First-principles data

cubic ScRhPdPb (F-43m, No. 216); GGA-PBEsol; formation energy -0.61 eV/atom
triclinic Al23AsO36 (P1, No. 1); r2SCAN+rVV10; formation energy -3.23 eV/atom
rhombohedral SrLaAl4 (R-3m, No. 166); GGA-PBEsol; formation energy -0.39 eV/atom
NaAlSiO4 (P1); r2SCAN+rVV10; formation energy -2.99 eV/atom; vs observed: NaAlSiO4 (carnegieite): formation enthalpy -2104.3 kJ/mol (298 K)
trigonal Mg3In2N (P-3m1, No. 164); r²SCAN; formation energy -0.43 eV/atom
LiCaPdH3 (P63/mmc); r²SCAN; formation energy -0.51 eV/atom
BaPdAs2 (Cmcm); r²SCAN; formation energy -0.93 eV/atom
monoclinic (ClO2)BF4 (Cc, No. 9); r2SCAN+D4; formation energy -1.69 eV/atom
orthorhombic HfTaTc (Cmcm, No. 63); r²SCAN; formation energy -0.40 eV/atom
orthorhombic La3Al2Ge2 (Immm, No. 71); r²SCAN; formation energy -0.81 eV/atom
cubic CaPtBi (F-43m, No. 216); GGA-PBEsol; formation energy -0.75 eV/atom
monoclinic RbHSe (P21/m, No. 11); r²SCAN; formation energy -0.83 eV/atom
cubic Cs2PaTaO6 (Fm-3m, No. 225); r²SCAN; formation energy -2.98 eV/atom
monoclinic P2TeO7 (P21, No. 4); r2SCAN+rVV10; formation energy -1.93 eV/atom; vs observed: P2TeO7 (phase not stated): formation enthalpy -1925.9 kJ/mol (298 K)
hexagonal Zr6RuSb2 (P-6, No. 174); r²SCAN; formation energy -0.55 eV/atom
tetragonal Li5TaSi2O9 (P4mm, No. 99); r²SCAN; formation energy -2.69 eV/atom
monoclinic Pb2HgO3 (C2/c, No. 15); r2SCAN+rVV10; formation energy -0.99 eV/atom
trigonal Y4MgSi3 (P-31m, No. 162); r²SCAN; formation energy -0.67 eV/atom
hexagonal Sc2TiGeC2 (P63/mmc, No. 194); r²SCAN; formation energy -0.79 eV/atom
CsCl-type ZrCu; GGA-PBE; formation energy -0.12 eV/atom
Ba2AsCl (P63/mmc); r2SCAN+rVV10; formation energy -2.00 eV/atom
monoclinic SbOCl (P21/m, No. 11); r2SCAN+rVV10; formation energy -1.32 eV/atom; vs observed: SbOCl (P21/c): formation enthalpy -374 kJ/mol (single crystal, 298 K)
Ta2O3BrCl3 (Cm); r2SCAN+D4; formation energy -2.27 eV/atom
tetragonal YbNiPH (P4/nmm, No. 129); r²SCAN; formation energy -0.97 eV/atom
tetragonal HfZrSn (I4/mmm, No. 139); r²SCAN; formation energy -0.45 eV/atom
Rh3BeH (P4/mmm); GGA-PBEsol; formation energy -0.23 eV/atom
hexagonal CaPtP (P63/mmc, No. 194); r2SCAN+rVV10; formation energy -1.24 eV/atom
hexagonal KSr2Cu2Br2 (P-6m2, No. 187); r²SCAN; formation energy -1.12 eV/atom
hexagonal Mg2AuAl3 (P63/mmc, No. 194); GGA-PBEsol; formation energy -0.26 eV/atom
Hf3Zr3NiTe2 (I4mm); r²SCAN; formation energy -0.37 eV/atom
monoclinic Al3AsSe3 (Cm, No. 8); r2SCAN+rVV10; formation energy -0.87 eV/atom
rhombohedral Hg6(PF6)Te4F3 (R3, No. 146), non-spin-polarized; r²SCAN; formation energy -1.49 eV/atom